First-principles data

- Heusler Co<sub>2</sub>MnSi(100) surface (Fm-3m), top layer 2 Co, then MnSi: r2SCAN work function 4.16 eV